## Cu7In in No. 225, lattice fixed to that of Pt7In
r2SCAN meta-GGA results
⟨dNN⟩: 2.811 Å
average nearest-neighbor distance at the 12-coordinate Cu site: 2.811 Å

## Zn2Hg2SeS3 in No. 1, lattice fixed to that of Zn2Cd2SeS3
HSE06 hybrid DFT results
⟨dNN⟩: 2.421 Å
average nearest-neighbor distance at the 4-coordinate Hg site: 2.583 Å

## Sr3BeN2O in P4/mmm, on the lattice of Ca3BeN2O
r2SCAN meta-GGA results
⟨dNN⟩: 2.017 Å
average distance from the Sr site to its first coordination shell: 2.487 Å

## CoAsS in No. 31, shear strain of +1.2% between the [010] and [001] directions
r2SCAN meta-GGA results
⟨dNN⟩: 2.269 Å
minimum first-shell coordination distance d_min of S: 2.237 Å
first-shell S bond distance (max.): 2.333 Å

## TiZn in No. 129, lattice fixed to that of TiAg
r2SCAN meta-GGA results
⟨dNN⟩: 2.840 Å
average nearest-neighbor distance at the 12-coordinate Zn site: 2.866 Å

## RbHgF in No. 129, lattice fixed to that of CsHgF
r2SCAN meta-GGA results
⟨dNN⟩: 2.803 Å
average nearest-neighbor distance at the 5-coordinate Rb site: 2.920 Å

## HfZrSnS6 in No. 146, lattice fixed to that of HfTiSnS6
r2SCAN+D3(BJ) results
⟨dNN⟩: 2.533 Å
average nearest-neighbor distance at the 6-coordinate Zr site: 2.552 Å

## Ir4Ni in No. 166, (0001) in-plane biaxial strain of -3%, no out-of-plane cell relaxation
r2SCAN meta-GGA results
⟨dNN⟩: 2.568 Å
minimum first-shell coordination distance d_min of Ir: 2.535 Å
first-shell Ir bond distance (max.): 2.698 Å

## MnNi in No. 51, lattice fixed to that of MnPt
r2SCAN meta-GGA results
⟨dNN⟩: 2.649 Å
average nearest-neighbor distance at the 12-coordinate Ni site: 2.754 Å

## zinc blende GaSb in No. 216, (110) in-plane biaxial strain of +3%, no out-of-plane cell relaxation
r2SCAN meta-GGA results
⟨dNN⟩: 2.695 Å
minimum first-shell coordination distance d_min of Ga: 2.695 Å
first-shell Ga bond distance (max.): 2.722 Å

## Hf3TaN4 in No. 123, lattice fixed to that of Hf3ZrN4
r2SCAN meta-GGA results
⟨dNN⟩: 2.244 Å
average nearest-neighbor distance at the 6-coordinate Ta site: 2.272 Å

## CuYGe in No. 186, lattice fixed to that of CuYSn
DFT (PBEsol) results
⟨dNN⟩: 2.752 Å
average nearest-neighbor distance at the 10-coordinate Ge site: 2.990 Å

## Cs2KAuF6 in Fm-3m, on the lattice of Cs2KCuF6
r2SCAN meta-GGA results
⟨dNN⟩: 2.335 Å
average nearest-neighbor distance at the 6-coordinate Au site: 2.091 Å

## BaCaAsBr in No. 166, lattice fixed to that of BaCaSbBr
r2SCAN meta-GGA results
⟨dNN⟩: 3.148 Å
average nearest-neighbor distance at the 4-coordinate As site: 3.099 Å

## In5AlAs3Bi3 in No. 156, uniaxial [11-20] strain of -3%, laterally clamped
r2SCAN meta-GGA results
⟨dNN⟩: 2.649 Å
minimum first-shell coordination distance d_min of In: 2.626 Å
first-shell In bond distance (max.): 2.899 Å

## γ-TaNO, (001) in-plane biaxial strain of -2.4%, no out-of-plane cell relaxation
r2SCAN meta-GGA results
⟨dNN⟩: 1.917 Å
minimum first-shell coordination distance d_min of Ta: 1.886 Å
first-shell Ta bond distance (max.): 2.255 Å